Simulation summary

ordered Sn<sub>0.5</sub>Ge<sub>0.5</sub>Se, Se-site Br (BrSe) (next to 2 Ge and 1 Sn) in a sheet, 1 out of 16 | DFT (LDA) (remark: doubtful: it includes the strain energy of another functional's geometry) | substitutional energy 0.22 eV
SnGaAg<sub>2</sub>Ba(1 0 0) in P4/nmm, thickness t = 7.1 Å | vdW-DF3-opt2 | E<sub>vac</sub> − E<sub>F</sub> 3.68 eV
hexagonal LaH<sub>3</sub>O<sub>3</sub>, neutral O interstitial (O<sub>i</sub>), 28-atom simulation cell | DFT-HSE06 | largest host-atom relaxation distance 1.029 Å
Pd6AuZn in P4/mmm, neutral Pd vacancy (next to 2 Au, 8 Pd and 2 Zn), 32-atom cell, from the pure elements | DFT-PBEsol | energy of formation 1.31 eV
NiLaSb in P6<sub>3</sub>/mmc | r2SCAN+SOC | average DOS within approximately ±0.4 eV of the Fermi level 0.511 states/eV per atom
Mo<sub>13</sub>Nb<sub>3</sub> in Amm2, Mo-site Mn (MnMo) (site 6 of 7), 1 out of 26 | PET-OMat-S (machine-learned potential) | substitutional energy 0.48 eV
ordered Pd<sub>4</sub>Te<sub>0.5</sub>S<sub>0.5</sub> in P-4 | DFT-r2SCAN | heat of formation -0.22 eV per atom
ordered Cd<sub>0.25</sub>Hg<sub>0.75</sub>S<sub>0.25</sub>Te<sub>0.75</sub> in R3m, Cd-site Ga (GaCd), 1 out of 4 | DFT-r2SCAN | a 9.066 Å | lattice parameter c 11.05 Å | mean dopant–neighbour distance over the 4 closest atoms 2.586 Å | ΔV<sub>atom</sub>/V<sub>atom</sub> -0.287 %
In3Al2P3As2 in Imm2, (100) surface, 6.1 Å film | DFT-r2SCAN | calculated lowest direct band-gap energy E<sub>dir</sub> 0.988 eV
Tl<sub>2</sub>CSe<sub>2</sub>S in Cc | PET-OMat-S (machine-learned potential) (remark: doubtful: it relaxed to a cell whose proportions differ from the given one's by over 8%) | heat of formation -0.01 eV per atom
Mg3La4Ge in P4/mmm | DFT (LDA) | average DOS within approximately ±0.4 eV of the Fermi level 1.020 states/eV per atom
Zr3Pd3Zn2Al in Amm2, neutral Pd interstitial, 27-atom cell | DFT-r2SCAN | largest host-atom relaxation distance 0.667 Å